Relaxed structures from a DFT study of a Si dangling bond (backed by three Si, a centre of the Pb family) near the interface of SiO2 on Si(001) (model 3)

They can include metastable forms and reference structures, such as a clean host or a free molecule. Learned potentials proposed many of the starting structures, and made any amorphous part.

A reaction's end (ClH7O69Si133), relaxed in HSE06:
210
Lattice="10.8886 0 0 0 10.8886 0 0.5359 0.1607 30.0152" pbc="T T T"
O 2.808 8.168 0.17
O 8.304 2.691 0.264
Si 4.396 4.097 0.629
Si 1.655 7.076 0.617
Si 3.923 9.291 0.641
Si 1.279 1.26 0.718
Si 7.235 1.546 0.78
Si 9.422 3.754 0.845
Si 7.451 7.362 0.786
Si 9.14 9.086 0.751
Si 2.82 5.394 1.856
Si 8.315 5.5 1.981
Si 0.083 8.185 1.973
Si 5.571 8.189 1.952
Si 2.812 10.894 1.979
Si 5.66 2.753 2.057
Si 8.288 10.826 2.1
Si 10.924 2.592 2.177
Si 4.211 1.366 3.328
Si 1.48 4.066 3.318
Si 4.214 6.745 3.268
Si 6.967 4.145 3.4
Si 9.705 6.773 3.381
Si 1.442 9.544 3.353
Si 6.83 9.549 3.411
Si 9.617 1.247 3.52
Si 2.841 8.132 4.634
Si 2.842 2.72 4.69
Si 0.154 5.413 4.732
Si 5.546 5.45 4.723
Si 8.267 8.149 4.687
Si 8.277 2.719 4.753
Si 0.129 10.827 4.815
Si 5.518 10.913 4.761
Si 1.486 1.359 6.085
Si 6.9 1.376 6.103
Si 4.194 4.077 6.071
Si 9.666 4.058 6.088
Si 1.508 6.795 6.06
Si 6.917 6.806 6.076
Si 4.159 9.499 6.055
Si 9.614 9.477 6.106
Si 5.547 2.731 7.444
Si 2.848 5.439 7.439
Si 8.283 5.422 7.416
Si 11.004 8.125 7.424
Si 5.543 8.168 7.425
Si 2.819 10.864 7.426
Si 8.268 10.881 7.441
Si 11.008 2.7 7.454
Si 9.63 1.346 8.816
Si 4.181 1.351 8.761
Si 1.486 4.065 8.79
Si 6.926 4.078 8.797
Si 4.203 6.804 8.809
Si 9.652 6.765 8.775
Si 1.449 9.508 8.786
Si 6.892 9.533 8.793
Si 2.849 2.701 10.138
Si 11.008 5.411 10.138
Si 8.27 8.133 10.093
Si 5.523 10.914 10.133
Si 8.264 2.713 10.178
Si 5.577 5.438 10.156
Si 2.821 8.172 10.154
Si 10.99 10.86 10.161
Si 1.497 1.334 11.491
Si 6.842 1.38 11.528
Si 4.219 4.058 11.499
Si 9.656 4.072 11.519
Si 1.48 6.766 11.493
Si 6.945 6.802 11.506
Si 9.59 9.48 11.471
Si 4.168 9.575 11.502
Si 11.036 2.687 12.826
Si 2.887 5.425 12.842
Si 10.943 8.092 12.803
Si 5.561 8.21 12.785
Si 8.163 10.812 12.787
Si 8.302 5.439 12.886
Si 2.832 10.913 12.927
Si 5.52 2.751 12.965
Si 9.57 1.28 14.012
Si 4.278 6.846 14.145
Si 1.418 9.433 14.114
Si 1.537 4.047 14.18
Si 6.937 4.141 14.292
Si 9.642 6.792 14.282
Si 6.831 9.51 14.261
Si 4.154 1.401 14.383
Si 2.798 8.103 15.447
Si 10.858 10.752 15.358
Si 8.341 2.647 15.452
Si 11.077 5.387 15.526
Si 5.762 5.742 15.615
Si 8.244 8.176 15.609
Si 2.992 2.985 15.74
Si 5.517 10.898 15.704
O 0.967 0.962 16.046
Si 10.023 3.682 16.698
Si 4.217 4.62 16.838
Si 1.772 6.523 16.849
Si 7.261 1.145 16.892
Si 4.016 9.45 16.87
Si 9.387 9.738 16.867
Si 0.716 2.065 17.203
O 2.221 2.682 17.21
Si 6.959 7.07 17.239
O 3.009 5.596 17.389
O 8.326 10.885 17.386
H 9.579 4.103 18.034
O 5.065 4.051 18.105
O 1.044 7.163 18.149
H 4.602 1.32 18.209
H 3.961 1.69 18.186
O 6.826 2.032 18.188
O 9.967 8.959 18.185
Cl 2.596 10.226 18.174
Si 5.429 8.452 18.379
O 11.07 1.3 18.523
Si 6.317 3.4 18.879
Si 10.618 7.666 18.923
O 7.561 4.439 18.987
O 9.568 6.426 18.986
Si 8 6.001 19.156
O 5.935 9.788 19.217
O 4.825 7.441 19.528
Si 10.851 1.261 20.118
O 5.792 3.063 20.349
O 11.07 8.146 20.396
O 9.274 1.182 20.515
O 0.62 2.607 20.683
O 7.713 6.336 20.733
Si 5.621 10.351 20.713
O 0.655 10.797 20.696
O 4.641 0.735 20.809
O 3.218 2.907 21.017
Si 4.57 7.61 21.124
Si 4.685 2.296 21.228
Si 10.928 9.445 21.343
O 7.018 10.827 21.342
O 1.573 4.935 21.412
O 3.043 7.206 21.443
O 4.909 9.143 21.526
Si 8.565 0.213 21.614
Si 1.753 3.317 21.574
O 9.344 9.686 21.594
O 5.516 6.647 22.001
Si 7.017 6.091 22.18
Si 2.317 6.053 22.309
O 6.983 4.529 22.627
O 0.773 9.182 22.748
O 5.197 2.508 22.75
O 8.711 0.892 23.062
O 1.494 2.796 23.077
O 3.444 5.232 23.124
O 1.333 6.715 23.395
O 7.729 6.931 23.367
Si 6.191 3.476 23.582
H 1.944 3.207 23.818
Si 0.662 8.083 23.923
O 10.023 7.762 24.256
O 7.193 2.535 24.426
Si 8.069 1.179 24.504
O 5.321 4.33 24.648
Si 3.906 5.093 24.652
Si 8.595 7.212 24.703
O 7.16 10.79 24.952
O 1.372 8.643 25.242
O 2.734 4.188 25.321
O 4.045 6.542 25.332
O 9.303 1.428 25.516
O 8.755 5.816 25.523
O 7.947 8.353 25.662
O 5.43 8.797 25.741
Si 6.87 9.531 25.936
H 2.841 10.597 25.887
O 0.75 2.663 26.165
Si 4.526 7.629 26.428
Si 2.138 9.428 26.426
Si 10.144 2.215 26.638
Si 2.025 3.542 26.619
O 9.354 3.596 26.981
Si 8.972 5.175 26.992
O 3.224 8.37 27.044
O 3.115 2.598 27.339
O 5.301 4.115 27.422
O 6.911 10.148 27.441
O 5.372 6.797 27.542
O 1.073 9.933 27.538
O 1.614 4.747 27.601
O 10.178 6.004 27.715
O 5.359 1.415 27.758
O 7.595 5.354 27.811
O 10.333 1.161 27.861
Si 4.564 2.794 28.018
Si 6.016 5.417 28.097
Si 6.14 0.202 28.507
Si 0.571 5.497 28.573
Si 11.014 10.747 28.563
O 9.917 9.726 29.193
O 1.377 6.686 29.309
O 5.09 10.168 29.324
H 7.702 7.274 29.371
O 7.198 0.903 29.496
O 4.401 3.102 29.6
O 10.898 4.426 29.633
O 5.768 5.327 29.703
H 2.371 2.369 29.769
O 0.959 0.333 29.859
